First-principles data

At the r2SCAN+rVV10 level, the reaction Zr(NEtMe)4 → Zr(NEtMe)3* + NEtMe* (dissociative adsorption) on bare Si(100), with buckled dimers (p(2×2)) (1.18 nm² cell) (remark: its k-points omit Γ, so the gap may be too wide) shows an energy of the slab's highest occupied state with respect to vacuum prior to reaction of -5.35 eV and a vacuum-aligned lowest empty level of the slab before the surface reaction of -4.91 eV. At the r2SCAN+rVV10 level, the etch step (*Si)3CH + CH3(g) → (*Si)3C• + CH4(g) (CH3• taking H) on (000$\bar{1}$)-oriented 4H-SiC in which every outermost carbon atom carries one hydrogen atom (A$_{cell}$ = 0.98 nm²) (remark: on the hexagonally stacked one of this polytype's two terraces) shows an energy of the highest occupied state of the initial slab, referenced to vacuum of -4.09 eV, a LUMO level of the slab before the etch step (E$_{vac}$ = 0) of -1.16 eV and a transition-state shift in the cell's outward dipole moment, referenced to the surface before the step of -0.05 e Å. According to r2SCAN+rVV10, the reaction O-GaEt2* + O → O-GaEt(CH2CH2)* + OH (hydrogen abstraction by a radical; following O-H* + GaEt3 → O-GaEt2* + C2H6; the grafted Ga is bonded to one O and one OH of the surface) on α-cristobalite SiO$_{2}$(101) with a single-silanol surface concentration of 4.9 × 10¹⁴ cm⁻² (A$_{cell}$ = 1.63 nm²) has an energy of the slab's highest occupied state with respect to vacuum prior to reaction of -6.14 eV, a vacuum-aligned lowest empty level of the slab before the surface reaction of -1.47 eV, a slab HOMO energy vs. vacuum after reaction (any gas-phase product removed) of -4.27 eV and a lowest unoccupied eigenvalue of the final-state slab (E$_{vac}$ = 0, any gas-phase product removed) of -1.98 eV. According to r2SCAN+rVV10, the etch step *ZrF2 + *O + HF(g) → *ZrF2-F + *O-H (HF splitting its H-F bond; once the site has reacted with 2 HF) on clean m-ZrO$_{2}$ (001) surface (A$_{cell}$ = 1.07 nm²) (remark: the surface is metastable, as it has a lower form) has an energy of the highest occupied state of the initial slab, referenced to vacuum of -7.63 eV and a LUMO level of the slab before the etch step (E$_{vac}$ = 0) of -3.64 eV. At the r2SCAN+rVV10 level, the etch step (*Ge)(*GeF)2GeF + HCl(g) → (*Ge)(*GeF)GeClF + *GeHF (HCl breaking the Ge-Ge chain bond) on Ge(110), with one F on each top Ge atom (1.36 nm² cell) (remark: its k-points omit Γ, so the gap may be too wide) shows an energy of the highest occupied state of the initial slab, referenced to vacuum of -7.59 eV and a LUMO level of the slab before the etch step (E$_{vac}$ = 0) of -5.52 eV. At the r2SCAN+rVV10 level, the etch step *Ga + *NH2 + HCl(g) → *Ga-Cl + NH3(g) (HCl turning NH2 into NH3; once the site has reacted with 1 HCl) on slab of GaN(10$\bar{1}$0) with one NH$_{2}$ adsorbed at each top-layer Ga site and one H at each top-layer N site (A$_{cell}$ = 0.99 nm²) shows an energy of the highest occupied state of the initial slab, referenced to vacuum of -5.65 eV and a LUMO level of the slab before the etch step (E$_{vac}$ = 0) of -3.08 eV. According to r2SCAN+rVV10, the reaction O-H* + TiCl4 → O-TiCl3* + HCl (first ligand exchange) on OH-terminated amorphous HfO$_{2}$ (6.7 OH nm⁻²) (A$_{cell}$ = 1.19 nm²) (remark: one patch of a glass that a learned potential made) has an energy of the slab's highest occupied state with respect to vacuum prior to reaction of -5.68 eV, a vacuum-aligned lowest empty level of the slab before the surface reaction of -1.43 eV, a slab HOMO energy vs. vacuum after reaction (any gas-phase product removed) of -6.37 eV and a lowest unoccupied eigenvalue of the final-state slab (E$_{vac}$ = 0, any gas-phase product removed) of -3.73 eV. According to r2SCAN+rVV10, the reaction O-H* + Si2Cl6 → O-Si(SiCl3)Cl2* + HCl (first ligand exchange; SiCl3 = trichlorosilyl) on hydroxylated α-Al$_{2}$O$_{3}$(0001) with 5.1 terminal and 5.1 bridging OH per nm² (A$_{cell}$ = 1.37 nm²) has an energy of the slab's highest occupied state with respect to vacuum prior to reaction of -7.48 eV, a vacuum-aligned lowest empty level of the slab before the surface reaction of -1.76 eV, a Δμ$_{z}$ per cell at the TS relative to the surface before reaction (z along the outward normal) of -0.47 e Å and a Hirshfeld charge on the reacting O atom in the transition state of -0.22 e. At the r2SCAN+rVV10 level, the etch step *In + *OH + HCl(g) + H2O(g) → *In-Cl + H2O(g) + H2O(g) (HCl turning OH into H2O, with H2O as the proton's relay) on hydroxylated bixbyite-type In$_{2}$O$_{3}$(111), 3.4 bridging OH/nm² (A$_{cell}$ = 1.78 nm²) shows an energy of the highest occupied state of the initial slab, referenced to vacuum of -5.77 eV, a LUMO level of the slab before the etch step (E$_{vac}$ = 0) of -4.04 eV, a slab HOMO energy vs. vacuum after reaction, with any gas-phase product removed of -6.11 eV and a lowest unoccupied eigenvalue of the reacted slab, referenced to the vacuum level, with no gas-phase products present of -4.36 eV. At the r2SCAN+rVV10 level, the reaction H2S(g) → SH* + H* (dissociative adsorption) at the two atoms of one dimer (bare As and bare As) on clean AlAs(001)-c(4×4)β surface (middle dimer of its block, 1.28 nm² cell) (remark: its k-points omit Γ, so the gap may be too wide) shows an energy of the slab's highest occupied state with respect to vacuum prior to reaction of -5.33 eV and a vacuum-aligned lowest empty level of the slab before the surface reaction of -4.15 eV. At the r2SCAN+rVV10 level, the reaction N-H* + Si2H6 → N-SiH2(SiH3)* + H2 (first ligand exchange) on β-Si$_{3}$N$_{4}$(0001) surface with 6.0 NH$_{2}$/nm² and 6.0 NH/nm² (A$_{cell}$ = 1.50 nm²) shows an energy of the slab's highest occupied state with respect to vacuum prior to reaction of -4.24 eV, a vacuum-aligned lowest empty level of the slab before the surface reaction of -0.54 eV, a Δμ$_{z}$ per cell at the TS relative to the surface before reaction (z along the outward normal) of -0.73 e Å and a Hirshfeld charge on the reacting N atom in the transition state of -0.23 e. According to r2SCAN+rVV10, the etch step *Al + *NH2 + HBr(g) → *Al-Br + NH3(g) (HBr turning NH2 into NH3; once the site has reacted with 1 HBr) on slab of AlN(10$\bar{1}$0) with one OH adsorbed at each top-layer Al site and one H at each top-layer N site (A$_{cell}$ = 0.93 nm²) (remark: the surface is metastable, as it has a lower form) has an energy of the highest occupied state of the initial slab, referenced to vacuum of -6.90 eV, a LUMO level of the slab before the etch step (E$_{vac}$ = 0) of -2.33 eV, a slab HOMO energy vs. vacuum after reaction, with any gas-phase product removed of -6.68 eV and a lowest unoccupied eigenvalue of the reacted slab, referenced to the vacuum level, with no gas-phase products present of -2.29 eV. According to r2SCAN+rVV10, the etch step (*Ge)2(*GeF)SiF + F2(g) → (*Ge)(*GeF)SiF2 + *GeF (F2 breaking the Si-Ge back bond) on Si$_{0.5}$Ge$_{0.5}$(100)-2×1 with one F saturating the dangling bond of each dimer atom (Si center, neighbors before reaction F (1.59 Å), Ge (2.38 Å), Ge (2.38 Å) and Ge (2.46 Å), scission of the 2.38 Å bond, 1.22 nm² cell) (remark: its k-points omit Γ, so the gap may be too wide; one random arrangement of the alloy) has an energy of the highest occupied state of the initial slab, referenced to vacuum of -7.05 eV, a LUMO level of the slab before the etch step (E$_{vac}$ = 0) of -5.64 eV, a slab HOMO energy vs. vacuum after reaction, with any gas-phase product removed of -7.18 eV and a lowest unoccupied eigenvalue of the reacted slab, referenced to the vacuum level, with no gas-phase products present of -5.61 eV. At the r2SCAN+rVV10 level, a neutral N atom on C's site in H-covered diamond(111) (A$_{cell}$ = 0.88 nm²) (remark: a carrier lies partly on the slab's underside; its k-points omit Γ, so the gap may be too wide) shows a highest occupied level of the slab (with N in the top atomic layer, without that site's H, relative to vacuum) of -3.91 eV and a lowest unoccupied level of the slab (with N in the top atomic layer, without that site's H, relative to vacuum) of -0.72 eV.